At the ωB97M-V//r²SCAN+rVV10 level, the reaction N-H* + Ru(tmm)(CO)3 → N-Ru(CO)3(tmm·H)* (Ru(tmm)(CO)3 = tricarbonyl(trimethylenemethane)ruthenium) at a full inhibitor layer of phenol (bound by phenol → C6H5O* + H*; 1.7 per nm²) on amorphous Si3N4 with 4.3 NH2 and 4.3 NH per nm² (1.16 nm² cell) (remark: not checked against measurements; its edge-sharing tetrahedra may be unusually reactive; one patch of a glass that a learned potential made; the slab has a lower form) shows a reaction energy (from the separated reactants to the adsorbed products) of 0.23 eV.

According to r²SCAN+rVV10, the reaction Hf(NEtMe)4 → C12H31HfN4* + H* (by C-H scission; Hf(NEtMe)4 = tetrakis(ethylmethylamido)hafnium) at a full inhibitor layer of butanethiol (bound by BuSH → C4H9S* + ½ H2; 6.1 per nm²), less one molecule per cell, on bare W(110) (1.48 nm² cell) (remark: not checked against measurements; the reference layer relaxed to a lower form) has a reaction energy (from the separated reactants to the adsorbed products) of 1.10 eV.

According to transition-state theory on HSE06-D3(BJ)//r²SCAN+rVV10, the reaction O-[C5H10F3Si]* + MoO2Cl2 → O-MoOCl2(O[C5H10F3Si])* at a full inhibitor layer of (dimethylamino)dimethyl(3,3,3-trifluoropropyl)silane (bound by SiMe2(C2H4CF3)(NMe2) + H* → SiC5H10F3* + C2H7N; 2.1 per nm²) on amorphous SiO2 with 4.1×10¹⁴ OH/cm² (1.45 nm² cell, gas at 10 Pa) (remark: not checked against measurements; an unconfirmed saddle; one patch of a glass that a learned potential made; the product can fall back, so it assumes a further step that takes 1 s; the slab has a lower form; with estimated vibrations) has a log10 of the net rate per site in s⁻¹, ignoring competing reactions (250 °C) of -16.2, a log10 of the net rate per site in s⁻¹, ignoring competing reactions (400 °C) of -12.9 and a log10 of the net rate per site in s⁻¹, ignoring competing reactions (550 °C) of -12.5.

At the r²SCAN+rVV10 level, the reaction Co(CO)2* + H2 → CoH(CO)2* + H* (with that H on an atom that held the fragment) on TiN(111), with a full layer of O in the places of the next N, and H on one O in three, carrying the product of O-H* + CoCp(CO)2 → O-Co(CO)2* + CpH (0.93 nm² cell) (remark: not checked against measurements; the precursor's own reaction is doubtful) shows a transition-state energy (relative to the separated reactants) of 0.33 eV and a reaction energy (from the separated reactants to the adsorbed products) of 0.29 eV.

At the transition-state theory on ωB97M-V//r²SCAN+rVV10 level, the reaction [C6H5N]H* + HfCl4 → [C6H5N]HfCl3* + HCl at a full inhibitor layer of aniline (bound by aniline + NH2* → C6H6N* + NH3; 3.8 per nm²), less one molecule per cell, on amine-functionalized monoclinic HfO2(001) bearing 3.8 bridging NH2 and 3.8 bridging OH groups per square nanometer (1.06 nm² cell, gas at 10 Pa) (remark: not checked against measurements; from a constrained structure, not a true saddle; the slab has a lower form; the true top may be higher; with estimated vibrations) shows a log10 of the rate constant of the reaction from the adsorbed state in s⁻¹ (250 °C) of -2.1.

According to transition-state theory on r²SCAN+rVV10, the reaction RuO4 → RuO4* (between the inhibitors) at a full inhibitor layer of ethanethiol (bound by EtSH → C2H5S* + ½ H2; 6.3 per nm²) on clean Ru(0001) (1.57 nm² cell, gas at 10 Pa) (remark: not checked against measurements; each molecule is taken to wait as the bound ion; from a constrained structure, not a true saddle; the adsorbed precursor is ionized, so this holds only at about one per cell; the inhibitors move aside, over an unknown barrier; the top may be a constrained point on the way into the layer; with estimated vibrations) has a log10 of the prefactor of the reaction from the adsorbed state in s⁻¹ (250 °C) of 11.2 and a log10 of the rate constant of the reaction from the adsorbed state in s⁻¹ (250 °C) of 1.8.

According to transition-state theory on r²SCAN+rVV10, MoO2Cl2 adsorbed on a full inhibitor layer of hexanethiol (bound by HexSH → C6H13S* + ½ H2; 5.9 per nm²) on bare Mo(110) (1.54 nm² cell) (remark: not checked against measurements; it binds more strongly between the inhibitors; with estimated vibrations) has a Arrhenius activation energy of molecular desorption (400 °C) of 0.54 eV, a log10 of the prefactor of molecular desorption in s⁻¹ (400 °C) of 16.4, a log10 of the rate constant of molecular desorption in s⁻¹ (250 °C) of 11.2, a log10 of the rate constant of molecular desorption in s⁻¹ (400 °C) of 12.4 and a log10 of the rate constant of molecular desorption in s⁻¹ (550 °C) of 13.1.

According to HSE06-D3(BJ)//r²SCAN+rVV10, the reaction Ru(dmbd)(CO)2* + H2 → Ru(dmbd)(CO)(H2)* + CO on Si(100)-(2×1), with one H on each dimer atom, carrying the product of Ru(dmbd)(CO)3 → Ru(dmbd)(CO)2* + CO (1.18 nm² cell) (remark: not checked against measurements; other bonds change too) has an activation barrier (from the adsorbed state) of 1.87 eV, a transition-state energy (relative to the separated reactants) of 1.77 eV, a reaction energy (from the separated reactants to the adsorbed products) of 1.70 eV, a reaction energy (from the separated reactants to the separated products) of 1.96 eV and a desorption energy of the gaseous product of 0.27 eV.

At the r²SCAN+rVV10 level, the reaction [C6H6N]* + MoCl5 → Cl* + [C6H6N]MoCl4* at a full inhibitor layer of aniline (bound by aniline → C6H6N* + ½ H2; 3.9 per nm²) on clean Cu(100) (1.01 nm² cell) shows a Bader charge of the reacting Cu atom at the transition state of 0.17 e, a Bader charge of the reacting N atom at the transition state of -1.18 e, a Bader charge of the reacting Mo atom at the transition state of 1.81 e and a Bader charge of the reacting Cl atom at the transition state of -0.56 e.

At the r²SCAN+rVV10 level, the reaction [C5H7O2]* + Hf(NMe2)4 → NMe2* + [C5H7O2]Hf(NMe2)3* (Hf(NMe2)4 = tetrakis(dimethylamido)hafnium) at a full inhibitor layer of acetylacetone (enol) (bound by Hacac + OH* → C5H7O2* + H2O; 3.6 per nm²) on amorphous Al2O3 with 7.2×10¹⁴ OH/cm² (1.11 nm² cell) (remark: not checked against measurements; from a constrained structure, not a true saddle; one patch of a glass that a learned potential made; the slab has a lower form; the top may be a constrained point on the way into the layer) shows a transition-state energy (relative to the separated reactants) of 1.53 eV.

At the r²SCAN+rVV10 level, the reaction HfCp(OMe)3 → Hf(C5H5)(OMe)2* + OMe* (HfCp(OMe)3 = (cyclopentadienyl)trimethoxohafnium) on disordered RuO2 layer on Ru(0001), with 3.8 OH per nm² (a model of ruthenium's native oxide) (1.57 nm² cell) (remark: this method missed its lab check on barriers; one patch of a glass that a learned potential made; the saddle may be that of another motion) shows a transition-state energy (relative to the separated reactants) of -0.98 eV.